Simulation summary

When Mg5ZnO6 (C2/m) is calculated with Boltzmann equation in r2SCAN, the ratio of the best direction's lattice thermal conductivity to the worst's at 300 K by the Boltzmann equation in r2SCAN is 1.11, the lattice thermal conductivity in its worst direction at 300 K by the Boltzmann equation in r2SCAN is 17.41 W/(m K), the mean width of the phonons, as a share of their frequency, at 300 K by the Boltzmann equation in r2SCAN is 1.24 % and the mean lattice thermal conductivity in r2SCAN at 300 K is 18.2 W/(m K).

When In3AsP2 (Imm2) is calculated with r2SCAN+rVV10, the formation energy is -0.35 eV per atom.

When Pt3Au2 (R-3m) is calculated with DFT-r2SCAN, the formation energy is 0.04 eV per atom.

When Mg4Co3Al2Sn3O16 (Cm) is calculated with r2SCAN+U, the shear modulus is 54 GPa and the Young's modulus is 142 GPa.

When Cu2HgSnSe2S2 (C2) is calculated with DFT-HSE06, the theoretical least direct gap is 0.44 eV.

When scandium monoarsenide (Fm-3m) (temperature: 300) is calculated with Boltzmann equation in PET-MAD, on a structure that the potential relaxed and DFT didn't, the share of the lattice thermal conductivity that is tunnelling between modes at 300 K by the Boltzmann equation in a learned potential is 0.00 %, the share of the heat-carrying phonons' scattering that is by four-phonon collisions at 300 K by the Boltzmann equation in a learned potential is 23.0 %, the free path beyond which half of the heat is carried at 300 K by the Boltzmann equation in a learned potential is 33.6 nm, the lattice thermal conductivity along a at 300 K by the Boltzmann equation in a learned potential is 24.67 W/(m K), the lattice thermal conductivity along b at 300 K by the Boltzmann equation in a learned potential is 24.67 W/(m K) and the lattice thermal conductivity along c at 300 K by the Boltzmann equation in a learned potential is 24.67 W/(m K).

When Sc4CP2 (Pbam) (wavelength: 633, thickness: 10) is calculated with PBEsol, for the best-conducting or the mean polarisation (remark: above a zero of ε1 at 0.95 eV that is too damped to count), the energy of the lowest plasmon for the best-conducting or the mean polarisation is 16.91 eV.

We ran DFT-r2SCAN on BaNi2Si2 (I4/mmm) and found that its shear modulus is 26 GPa and its Young's modulus is 69 GPa.